At the r2SCAN + T-matrix and Boltzmann transport level, Ti replacing Mg in B1 MgO (defect charge +2, concentration 1e20 cm⁻³, carrier-phonon scattering not included) (remark: this method missed its lab check on dopants that give free carriers) shows a lattice thermal conductivity at 300 K (with only the defect's mass change) of 48.3 W/(m K).
According to r2SCAN+rVV10, a surface Ru atom (bonded to 9 Ru, and to C of the adsorbate; 0.1 Å above the adsorbate-free surface's top heavy atom) beside reacted COS (split into CO (on Ru) and S (on Ru)) on clean Ru(0001) surface (0.99 nm⁻² coverage) (remark: other products may be lower) has a shortest bond length Ru-Ru of 2.68 Å, a longest bond length Ru-Ru of 2.74 Å and a bond length Ru-C (to the adsorbate) of 1.88 Å.